DFT results

formula & symmetry & system & method & remark & substitution energy [eV] \\
\hline
chalcopyrite AgInS2 & I-42d & Pb substituting for Ag, 1 in 8 & MACE-MPA-0 (machine-learned potential) & - & 0.24 \\
ordered Al$_{0.25}$In$_{0.75}$As & P$\bar{4}$3m & $\mathrm{Cd_{Al}}$, 1 in 4 & r²SCAN+D4+SOC & doubtful: it includes the strain energy of another functional's geometry & 1.34 \\